Computed values

gaseous Ir(NMe2)2, name: bis(dimethylamido)iridium by binary-encounter-Bethe (BEB) theory on G0W0 levels//ωB97X-D3(BJ) (remark: not checked against measurements) => peak electron-impact TICS 26.1 Å², energy of the electron-impact ionisation cross-section maximum 70 eV
WC (tungsten carbide) (P-6m2), WC prototype, [0001] compression, all other stresses zero by DFT (PBEsol) => true stress in compression at 0.8% strain 7.41 GPa, true stress in compression at 2% strain 19.2 GPa, true stress in compression at 4% strain 40.4 GPa, true stress in compression at 6% strain 63.9 GPa, true stress in compression at 8% strain 89.4 GPa, true stress in compression at 10% strain 117.5 GPa
Si(100)-(2×1) passivated with one F per dimer atom (two per dimer), etch step (*Ge)(*Si)(*SiF)SiF + F(g) → Si-F-Si, with the radical bridging the two atoms whose bond has parted (F• breaking the Si-Si dimer bond; Ge in place of one of the site's Si neighbours), 1.18 nm² slab cell by HSE06-D3(BJ)//r²SCAN+rVV10 (remark: not checked against measurements; its electronic state is in doubt) => energy of reaction, separated reactants to product -3.54 eV
4H-SiC(0001) with each top Si singly capped by H, 1.0 H per nm² of which are replaced by Br, reaction H(surface) + HBr(g) → Br(surface) + H2(g), 0.98 nm² slab cell by HSE06//r²SCAN+rVV10 (remark: r2SCAN+rVV10 missed its lab check on metals; on the hexagonally stacked one of this polytype's two terraces) => avg. reaction energy, zero to current coverage -0.69 eV